First-principles data

r2SCAN+U gives Ra2NiPoO6 (R-3m) a density of 8.78 g/cm3 and a decomposition energy (negative if stable) of -3 meV per atom. r2SCAN+rVV10 gives Ba2Ag2BeS4 (#70) a volume of 22.9 Å³/atom. DFT-r2SCAN predicts that CrTiS2 (P63/mmc) has a modulus of elasticity in shear of 70 GPa and a Young modulus of 172 GPa. DFT-PBE predicts that Ca8Ge (#225) has a formation energy per atom of -0.12 eV per atom. DFT-r2SCAN gives La3Sb (#221) an incompressibility of 49 GPa. DFT-PBE predicts that HoZrS2 (#194) (remark: 4f moments left out) has a net magnetization of 0.00 μB per atom. As measured, FeF3 (R-3c) has a saturation magnetisation of 0.004 T (300 K). As measured, FeF3 (pyrochlore, Fd-3m) has an ordered moment of 3.32 μB (for Fe, neutron diffraction). DFT-PBE predicts that ferric fluoride (FeF3) (#221) has a highest magnetic moment on any atom of 3.82 μB, a J_s of 0.00 T and a ferromagnetic stabilization energy relative to the lowest competing magnetic order of -309.8 meV per magnetic atom. DFT-r2SCAN gives Li4Mo3O8 (#8) a volume of 9.6 Å³/atom. DFT-PBE predicts that SnP2S6 (R3) has a volume of 27.3 Å³/atom. DFT-PBE predicts that CsU2Se6 (Immm) has a formation energy per atom of -1.09 eV per atom. DFT-r2SCAN predicts that LaGaGe2 (#164) has a formation energy per atom of -0.58 eV per atom. DFT-r2SCAN predicts that Ta2Ru6B (#225) has a density of 13.21 g/cm3, a cohesive energy per atom of 7.02 eV per atom and a N(E_F) of 0.628 per eV per atom.